Calculated properties

Ir₇Nb in Fm-3m, Ni dopant on an Ir site (next to 12 Ir), site fraction 1/28
functional: GGA-PBEsol
substitutional energy: 0.2 eV

ZnMgSiO₄ in Cm, neutral Si vacancy (site 2 of 2), pure-element reservoirs, 28-atom supercell
functional: r2SCAN+rVV10
remark: doubtful: it includes the strain energy of another functional's geometry
defect formation enthalpy ΔHf: 12.5 eV